Calculated properties

We ran r²SCAN on PtCo₅MoTa [P4/mmm, No. 123] (in the TaMoCo₅Ni lattice) and found that its theoretical band gap is 0.00 eV.